Computed values

We ran MACE-MPA-0 (machine-learned potential) on Lu2CaS4 (Fd-3m) and found that its incompressibility is 60 GPa.
When Cd2HgZn3S6 (P3m1) is calculated with MACE-MPA-0+D3(BJ) (machine-learned potential), the incompressibility is 65 GPa.
We ran PET-OMat-S (machine-learned potential) on K4ZnCSe (R3m) and found that its incompressibility is 16 GPa.
We ran MACE-MPA-0 (machine-learned potential) on CrMnO4 (P21/m) and found that its incompressibility is 103 GPa.